[DFT (PBEsol)] orthorhombic Sr5Ga2Sn (Fmmm), neutral missing Sr atom (8-fold site), 32-atom host supercell, chemical potentials taken from the elemental phases: E_f = 1.68 eV
[SCAN] Ba2TiSnO6 (Fm-3m), neutral Sn interstitial, 30-atom cell, from the pure elements (remark: doubtful: it includes the strain energy of another functional's geometry): E_f = 10.19 eV
[HSE06 hybrid DFT] monoclinic BaPt2Sb2 (C2/m), neutral missing Sb atom (4-fold site), 40-atom host supercell, chemical potentials taken from the elemental phases (remark: doubtful: it includes the strain energy of another functional's geometry): E_f = 1.32 eV
[WC] monoclinic ordered InP0.625Sb0.375 (Cm), neutral interstitial Li, 32-atom host supercell, chemical potentials taken from the elemental phases (remark: doubtful: it includes the strain energy of another functional's geometry): E_f = -0.33 eV
[DFT (PBEsol)] orthorhombic Nb5Cr (Cmmm), neutral antisite Cr on the Nb sublattice (site 3 of 3), Cr-rich limit, 24-atom supercell: E_f = 0.40 eV
[vdW-DF2] tetragonal Ta4AlGe (I422), neutral antisite Ta on the Ge sublattice, 24-atom host supercell, chemical potentials taken from the elemental phases (remark: doubtful: it includes the strain energy of another functional's geometry): E_f = 2.97 eV
[optPBE-vdW] monoclinic ordered Sn0.25Si0.75 (Cm), neutral antisite Si on the Sn sublattice, Sn-rich limit, 40-atom supercell (remark: doubtful: it includes the strain energy of another functional's geometry): E_f = -0.86 eV
[DFT (PBEsol)] rhombohedral Ca2Rh3Zn (R-3m), neutral antisite Rh on the Zn sublattice, 24-atom host supercell, chemical potentials taken from the elemental phases: E_f = 0.08 eV